Within DFT (PBEsol), the band of the symmetric B-H stretch of BH2 bonded to two Si (one mode per cell) at the reacting site after the step B2H6(g) → BH3* + BH3(g) (at the two atoms of one dimer (bare Si and bare Si)) on H/Si(001)-(2×1) (fully covered apart from the reacting sites) (computational cell 2.4 nm² in area) (remark: the product may have lower forms) is found to have a d_avg of the bonds involved in the stretching mode of 1.210 Å.
Within transition-state theory on ωB97M-V//PBE0-D3(BJ) with Lindemann falloff, the gas-phase reaction AlH2(CH3O) → AlH3 + HCHO (remark: this method missed its lab check on main-group rates; the saddle lies below the separated products) is found to have a log10(k_uni/s⁻¹) at 300 °C, 100 Pa N₂ buffer gas of -4.6.
the gas-phase reaction Si(CH3)3(OC(CF3)(CHC(CF3)(O))) → Si(CH3)2(OC(CF3)(CHC(CF3)(O))) + CH3 was studied in a collision-limit estimate on CCSD(T)//PBE0-D3(BJ) with Lindemann falloff (remark: not checked against measurements), where its log10(k_max / s⁻¹) at 300 °C in 100 Pa N₂, with k_max an upper bound on the rate constant equals 3.9.
An ordered alloy with In substituting for 1 of 6 Ga atoms in gallium nitride (P6₃mc) (wurtzite phase, neutral Ga₅InN₆ cell with P31m symmetry, sheared on the (101̄0) plane in the [1̄21̄0] direction, all other stresses relaxed to zero) was studied in RPBE, where its true shear stress τ at γ = 1.4% equals 1.26 GPa, its true shear stress τ at γ = 3.5% equals 3.14 GPa, its true shear stress τ at γ = 7% equals 6.15 GPa, its true shear stress τ at γ = 10.5% equals 8.92 GPa, its true shear stress τ at γ = 14% equals 11.4 GPa and its true shear stress τ at γ = 17.5% equals 13.3 GPa.
Within HSE06 hybrid DFT, the F-vacancy pair (F_O–V_Si) in sinoite (disilicon dinitride oxide) (charge -2, spin 1/2, about C1 symmetry, nucleus: N with 2 Si at 1.62 to 1.63 Å, 3.0 Å from the atom with the most spin) is found to have a ¹⁴N A-tensor eigenvalue of smallest magnitude of 14.7 MHz, a principal component of A(¹⁴N) with the second-largest magnitude of 14.9 MHz, a largest-magnitude principal value of the ¹⁴N hyperfine tensor of 24.3 MHz and a part of the ¹⁴N hyperfine constant a_iso due to core-electron spin polarization of -2.79 MHz.
Within r2SCAN meta-GGA, an O atom (bonded to 3 Ga; 3.10 Å from the defect) at an O vacancy holding one H (charge -1; as H on metal; the missing O was bonded to 3 Ga; nearest metals Ga at 1.5 Å, Ga at 1.7 Å, Ga at 2.1 Å, Ga at 3.2 Å and Ga at 3.4 Å) in amorphous Ga-Zn oxide (Ga:Zn = 5:1) (remark: not checked against measurements; a learned potential made the glass; metals trap two of the electrons, and in HSE06 such forms are almost never as stable as charge +1; without the cell's charged background, about 0.2 eV higher per unit of positive charge; with the core hole its sign may differ) is found to have an initial-state oxygen 1s core-electron binding energy minus its mean value in the film without defects of -0.68 eV and an initial-state O 1s core-level shift (CLS) from the same atom's binding energy in the pristine structure of -0.21 eV.
An O atom (bonded to 1 In and 2 Ga; 2.93 Å from the defect) at an O vacancy holding one H (charge -1; as H on metal; the missing O was bonded to 2 In and 1 Ga; nearest metals Ga at 1.6 Å, In at 2.1 Å, In at 2.7 Å, Ga at 3.5 Å and Ga at 3.6 Å) in amorphous phase of InGaZnO₄ (270 K/ps quench) was studied in HSE06 on r²SCAN geometries (remark: such values missed their lab check; a learned potential made the glass; it may ionize in a larger cell; metals trap two of the electrons, and in HSE06 such forms are almost never as stable as charge +1), where its NQCC C_Q for ¹⁷O equals 6.18 MHz.
MoO₂Cl₂* + SiCl₃* -> MoO₂Cl* + SiCl₄* on Si-terminated tetragonal MoSi₂ (112) was studied in rev-vdW-DF2 (remark: further bonds break past the saddle), where its breaking Mo-Cl bond distance at the TS equals 2.44 Å, its Cl–Si distance in the transition state, forming bond equals 2.50 Å, its magnitude of the imaginary vibrational wavenumber at the saddle point, slab kept rigid equals 51 cm-1, its net Bader charge of the adsorbate at the transition state equals -2.82 e and its ZPE(TS) − ZPE(reactant state) equals -0.02 eV.
Within DD-PBE0 on HSE06 geometries, Ta in an interstitial position (Taᵢ) in monoclinic hafnium oxide (P2₁/c) (charge -2, spin 1/2, about C1 symmetry, nucleus: Hf with 7 O at 2.03 to 2.28 Å, 4.32 Å from the atom with the most spin) (remark: this charge is never the stable one) is found to have a net spin within the atom's Voronoi cell of 0.001 electrons.
Within HSE06-D3(BJ)//r²SCAN+rVV10, HfCl4 adsorbed on a full inhibitor layer of pivalic acid (bound by tBuCOOH + NH2* → C5H9O2* + NH3; 3.4 per nm²), less one molecule per cell, on a-Si₃N₄ surface bearing 4.3 NH₂ groups and 4.3 NH groups per nm² (1.16 nm² of surface per supercell) (remark: not checked against measurements; one patch of a glass that a learned potential made; the slab has a lower form) is found to have a molecular adsorption energy (negative if bound) of -1.48 eV.
Within detailed balance with unit sticking on rev-vdW-DF2, surface-bound Ti(C₆H₆)₂ on aluminum-terminated Al₃Ti(110) (remark: this method missed its lab check on binding energies) is found to have a common logarithm of the desorption rate coefficient k_des in s⁻¹ at 200 °C of 9.3, a common logarithm of the desorption rate coefficient k_des in s⁻¹ at 300 °C of 10.5 and a common logarithm of the desorption rate coefficient k_des in s⁻¹ at 400 °C of 11.4.
an isolated system of one neutral iron atom and one neutral yttrium atom (vs. E_cm, classical scattering on the repulsive part of V(r), lowest state found) was studied in scalar-relativistic CCSD(T) (remark: not checked against measurements; a point of its curve is missing; less sure, as one determinant describes the pair poorly), where its momentum-transport cross section for collisions at 100 eV equals 3.58 Å² and its momentum-transport cross section for collisions at 300 eV equals 2.33 Å².
Within rev-vdW-DF2, an ordered monolayer of the thiol C18H38S (R-SH → RS* + ½ H2, R = octadecyl) on bare Ag(111) (3.97 molecules per nm², 2 per cell) (remark: this kind of calculation missed its lab check; without the metal adatoms that real thiolates bind) is found to have a SAM thickness (uncoated surface's top atom to molecules' top atom, H atoms excluded) of 17.5 Å.
Within rev-vdW-DF2//r²SCAN+rVV10, the reaction Mo(PhEt)2 → Mo(PhEt)* + PhEt* (Mo(PhEt)2 = bis(ethylbenzene)molybdenum) at a full inhibitor layer of ethanol (bound by EtOH → C2H5O* + ½ H2; 6.7 per nm²) on pristine TiN(100) (1.78 nm² of surface per supercell) (remark: not checked against measurements; a structure isn't fully relaxed; a surface atom is drawn up, over an unknown barrier; from a constrained structure, not a true saddle; its electronic state is in doubt) is found to have an activation barrier from the adsorbed state of 8.61 eV.
gaseous MoCpH⁻ (sextet, anion of: (cyclopentadienyl)hydridomolybdenum) was studied in r²SCAN-D4//ωB97X-D3(BJ), where its ΔE_elec (doublet − sextet) equals 0.48 eV and its electronic energy of the quartet relative to the sextet equals 0.49 eV.
the solution equilibrium [WOF₆]^2- + HF <=> [WF₇(OH)]^2- with water as the solvent was studied in DLPNO-CCSD(T)/CBS//B3LYP-D4 plus ωB97M-V/SMD solvation with no outer waters (remark: not checked against measurements, and ωB97M-V/SMD's mean absolute error on binding constants is 8.1 log units), where its logarithmic equilibrium constant log K at 25 °C equals -21.5.
the dissociation of adsorbed CH₃C(C)CH₂ into adsorbed CH₃C(C)CH and H on W(110) was studied in RPBE//rev-vdW-DF2 (remark: not checked against measurements), where its reaction energy at infinite separation of the adsorbed species equals -0.58 eV.
D022 niobium trialuminide (I4/mmm) (after r2SCAN structural relaxation) was studied in DFT (PBEsol), where its ballistic conductance per unit area across the (001) plane equals 0.111 ×10¹⁵ S/m², its ballistic conductance per unit area across the (100) plane equals 0.0954 ×10¹⁵ S/m², its ballistic conductance per unit area across the (110) plane equals 0.0935 ×10¹⁵ S/m², its ballistic conductance per unit area across the (101) plane equals 0.104 ×10¹⁵ S/m² and its ballistic conductance per unit area across the (111) plane equals 0.0997 ×10¹⁵ S/m².
Within optB88-vdW//rev-vdW-DF2, the elementary step *SiF → *F + *Si on Rh(111) (remark: not checked against measurements) is found to have a reaction energy at infinite separation of the adsorbed species of 1.76 eV.
H at the Σ7 (0001) twist grain boundary in hcp Ru (0.75 solute atoms per nm²) was studied in RPBE (remark: the same calculation in r2SCAN missed its lab check), where its E_seg at the most stable site (reference: most stable site in bulk Ru, negative = bound) equals -0.20 eV.
Within r2SCAN meta-GGA, Ti at the Σ17 (530)[001] symmetric tilt grain boundary in bcc Mo (substituting for Mo 2.6 Å from the boundary plane, one solute atom per 0.87 nm²) (remark: this method missed its lab check) is found to have a dopant or impurity segregation energy, bulk Mo substitutional site as zero (negative if trapped) of 0.20 eV.
Within transition-state theory on CCSD(T)//PBE0-D3(BJ), the gas-phase reaction GaI3 + HF → GaFI2 + HI (remark: not checked against measurements; the saddle lies below the separated products; the barrier from the reactants' complex may be much higher) is found to have a log10(k′/s⁻¹), with k′ the pseudo-first-order rate constant at 100 Pa co-reactant and 200 °C of -1.5, a log10(k′/s⁻¹), with k′ the pseudo-first-order rate constant at 100 Pa co-reactant and 300 °C of -0.7 and a log10(k′/s⁻¹), with k′ the pseudo-first-order rate constant at 100 Pa co-reactant and 400 °C of 0.0.
Within ωB97M-V//ωB97X-D3(BJ), the gas-phase dissociation BH(OMe)2 → BH(OMe) + OCH3 (remark: not checked against measurements) is found to have a BDE(0 K) of 5.83 eV.
Within HSE06 hybrid DFT, a Si atom (bonded to 3 Si at 2.35 to 2.51 Å; 1.9 Å from the defect's centre; 5.8 Å into the Si from the interface) at a Si vacancy (charge 0; 5.1 Å into the Si from the interface) in a stack of Si₄O₅N₂/Si(001) interface (remark: one small model of the interface) is found to have a ground-state intrinsic atomic orbital (IAO) charge on the silicon atom of 0.00 e.